| formula | symmetry | case | method | remark | result |
|---|---|---|---|---|---|
| a-SiO2 (4.1 OH/nm²) | - | reaction O-H* + Mo(NtBu)2(NMe2)2 → O-Mo(NtBu)2(NMe2)* + HNMe2 (Mo(NtBu)2(NMe2)2 = bis(tert-butylimido)bis(dimethylamido)molybdenum) at a full inhibitor layer of bis(dimethylamino)dimethylsilane (bound by SiMe2(NMe2)2 + H* → SiC4H12N* + C2H7N; 2.1 per nm²), 1.45 nm² periodic slab model | ωB97M-V//r2SCAN+rVV10 | not checked against measurements; one patch of a glass that a learned potential made; the slab has a lower form | reaction energy (from the separated reactants to the adsorbed products) -0.78 eV; reaction energy (from the separated reactants to the separated products) -0.08 eV |
| TiSi2(001) (C54, bare) vs. SiO2 (amorphous, 4.1 OH/nm²) | - | initial uptake of tricarbonyl(trimethylenemethane)ruthenium after the inhibitor acetylacetone (enol) (100 Pa; a full layer wherever it stays), 10 Pa precursor partial pressure | transition-state theory on rev-vdW-DF2//r2SCAN+rVV10 (no better than guessing on published processes) | this method missed its lab check on sticking probabilities; first steps on ideal surfaces, not a film's selectivity; one patch of a glass that a learned potential made; the limits are for a further step that takes 1 s or no time; the reference surface relaxed to a lower form; the slab has a lower form; this approach missed its lab check on selectivity; uptake on TiSi2(001) is rough | lower limit of log10 of the uptake rate on TiSi2(001) over that on SiO2 (150 °C) -25.5; lower limit of log10 of the uptake rate on TiSi2(001) over that on SiO2 (250 °C) -21.0; lower limit of log10 of the uptake rate on TiSi2(001) over that on SiO2 (350 °C) -17.7; upper limit of log10 of the uptake rate on TiSi2(001) over that on SiO2 (150 °C) -21.2; upper limit of log10 of the uptake rate on TiSi2(001) over that on SiO2 (250 °C) -15.1; upper limit of log10 of the uptake rate on TiSi2(001) over that on SiO2 (350 °C) -10.7 |
| single Fe atom on S-deficient freestanding monolayer 1H-WS2, two neighbouring S atoms removed from the top surface | - | landing site when arriving from above | r2SCAN+rVV10 | this method missed its lab check | height above the sheet's mid-plane 1.82 Å |
| gas-phase reaction CoCp2 + Si(NH2)4 → Co(NHSi(NH2)3)Cp + CpH | - | second reactant: a molecular model of an amino group; surface modeled: silicon nitride | transition-state theory with Eckart tunneling on ωB97M-V//ωB97X-D3(BJ) | not checked against measurements; another of the model's groups binds in the highest saddle, which may lie too low; needs a change of spin, so may be far slower | log10 of the rate constant in cm³ molecule⁻¹ s⁻¹ (100 °C, quartet path, high-pressure limit) -26.4; log10 of the rate constant in cm³ molecule⁻¹ s⁻¹ (200 °C, quartet path, high-pressure limit) -23.8; log10 of the rate constant in cm³ molecule⁻¹ s⁻¹ (300 °C, quartet path, high-pressure limit) -22.2; log10 of the rate constant in cm³ molecule⁻¹ s⁻¹ (400 °C, quartet path, high-pressure limit) -20.9 |
| the reaction CH3NC* → CH2NC* + H* on Si-terminated Mo5Si3(110) | - | - | RPBE//rev-vdW-DF2 | not checked against measurements | reaction energy (each species adsorbed separately) -0.07 eV |
| the gas-phase reaction MoO2Cl2(OMe2) → MoO2Cl2 + Me2O | - | - | a collision-limit estimate on r2SCAN-D4//PBE0-D3(BJ) | not checked against measurements; at the collision or kT/h limit | log10 of an upper bound on the high-pressure rate constant in s⁻¹ (200 °C) 13.0 |
| polar orthorhombic (Pca21) ZrO2 with Ce on 3.12% of the cation sites | - | cell relaxed to zero stress, single Zr31CeO64 SQS, all units switched together via the tetragonal structure | HSE06 on r2SCAN+rVV10 geometries | - | calculated band gap (at the transition state) 4.18 eV |
| monoclinic ZrO2 | P21/c | La on Zr's site, charge 0, spin 1/2, about C1 symmetry, nucleus: La with 7 O at 2.25 to 2.44 Å, part of the defect, 2.37 Å from the atom with the most spin | r2SCAN on HSE06 geometries | a lower, rearranged state exists; the isotropic part lacks core polarization | isotropic ¹³⁹La hyperfine coupling a 137 MHz; axial ¹³⁹La hyperfine coupling b (A∥ = a + 2b) 42.8 MHz |
| Cl on the Co site at the coincidence interface between B20 CoSi(001) and O-terminated α-quartz SiO2(0001) | - | substituting for Co 0.2 Å from the interface plane, towards the SiO2, one solute atom per 1.54 nm², matched at 8:7 surface cells, rotated by 0°, SiO2 strained by 2.9% and 1.8% | DFT (r2SCAN) | not checked against measurements; an idealized interface, with no sites tried inside the SiO2; the partner has distorted; the host has moments that may be an artifact; the interface was relaxed in a higher electronic state; the solute relaxes over 1 Å off that site | segregation energy from a substitutional site in bulk CoSi (negative if bound) -6.86 eV |
| acetic acid adsorbed on Si(111), with one CH3 on each top Si atom | - | coverage 0.87 per nm², intact | ωB97M-V//r2SCAN+rVV10 | not checked against measurements | adsorption energy (negative if bound) -0.28 eV |
| amorphous Si3N4 surface with 4.3 NH2 nm⁻² and 4.3 NH nm⁻² | - | reaction [C6H5S]* + MoO2Cl2 → Cl* + [C6H5S]MoO2Cl at a full inhibitor layer of benzenethiol (bound by PhSH + NH2* → C6H5S* + NH3; 3.4 per nm²), less one molecule per cell,, 1.16 nm² periodic slab model | r2SCAN+rVV10 | one patch of a glass that a learned potential made; the slab has a lower form | Bader charge of the reacting Si atom at the transition state 2.92 e; Bader charge of the reacting S atom at the transition state -0.36 e; Bader charge of the reacting Mo atom at the transition state 2.44 e; Bader charge of the reacting Cl atom at the transition state -0.68 e |
| bare monoclinic HfO2(001) | - | ordered monolayer of the amine C4H11N (R-NH2 → RNH2*, R = butyl) | rev-vdW-DF2 | not checked against measurements; a small difference, which magnifies errors; at one density or more, includes a rearrangement of the surface | reaction energy per added molecule (on going from 2.53 to 3.79 per nm², negative if favourable) -1.3 eV |
| Zr5Sb3Se | P63/mcm | r2SCAN structure | DFT (PBEsol) | - | product ρλ of resistivity and mean free path (constant mean free path, along a) 24.8 ×10⁻¹⁶ Ω m²; product ρλ of resistivity and mean free path (constant mean free path, along c) 13.5 ×10⁻¹⁶ Ω m²; product ρλ of resistivity and mean free path (constant mean free path, from the conductivity's mean over directions) 19.4 ×10⁻¹⁶ Ω m² |
| Pca2₁ HfO2 with Al on 12.5% and Nb on 12.5% of the cation sites | - | σ = 0, Hf24Al4Nb4O64 SQS (one configuration), monodomain, direction 1 = longest axis, direction 3 = +P defined from the fluorite structure | r2SCAN+rVV10 | not checked against measurements | elastic constant C44 78 GPa; elastic constant C55 48 GPa; elastic constant C66 97 GPa |
| Ti solute at the (11-21)[1-100] symmetrical tilt grain boundary in hcp Ru | - | A = 0.84 nm² per solute | RPBE | only its sign in r2SCAN was checked against measurements | Rice-Wang change in the work of separation per solute atom (negative if embrittling) (solute at its most stable site on either fracture surface) -0.37 eV |
| AlN(0001) fully covered by NH2 and NH3 in a 3:1 ratio, one per top Al site | - | reaction N-H* + MoO2(acac)2 → N-MoO2(acac)* + Hacac (MoO2(acac)2 = bis(acetylacetonato)dioxomolybdenum), 1.00 nm² periodic slab model | rev-vdW-DF2//r2SCAN+rVV10 | r2SCAN+rVV10 missed its lab check on barriers; a higher saddle may lie on the way; an unconfirmed saddle; the polar slab has an unscreened field | transition-state energy (relative to the separated reactants) 1.04 eV |